Crystal  Space group  Theory  Remark  Result  lab value
S3SeW2  Pmm2  DFT-LDA  doubtful: it includes the strain energy of another functional's geometry  enthalpy of formation -0.96 eV/atom  -
antifluorite Na2S  -  PET-OMat-S+D3(BJ) (machine-learned potential)  -  VRH shear modulus G 17.12 GPa; aggregate Young's modulus Y (VRH) 44.07 GPa; elastic modulus C11 56.57 GPa; elastic modulus C12 23.47 GPa; elastic modulus C44 17.51 GPa; isotropic Poisson ratio (VRH) 0.287  C11 = 81.4 GPa (antifluorite), C12 = 33.4 GPa (antifluorite), C44 = 21.3 GPa (antifluorite)
LaNbO4  P2/c  DFT (PBEsol)  -  VRH shear modulus G 58.21 GPa; aggregate Young's modulus Y (VRH) 154.1 GPa; isotropic Poisson ratio (VRH) 0.324; longitudinal wave speed cL in a polycrystal 6.069 km s⁻¹; transverse elastic wave velocity in the polycrystal 3.099 km s⁻¹  -
Fe3Hf  R-3m  PET-OMat-S (machine-learned potential)  -  enthalpy of formation -0.02 eV/atom  -